Calculated properties

Zr3Sn (Cmcm, No. 63), on the lattice of Ti3Sn by r²SCAN -> density of states within about 0.2 eV of the Fermi level 0.573 states/eV per atom